{"formula": "CuZn2AlS4", "sg": "I-4", "xc": "r²SCAN", "atomic volume [Å³ per atom]": 18.9}